Compound, Space group, Method, Result
LiTlBa2Mg4Mo2O8(PO4)4, R3, r²SCAN+rVV10, ρ_calc 4.49 g/cm³; E_coh 5.54 eV per atom
hexagonal PbBe4TiO7, No. 186, r²SCAN, ρ_calc 5.82 g/cm³; decomposition energy (negative if stable) 25 meV/atom; E_coh 6.06 eV per atom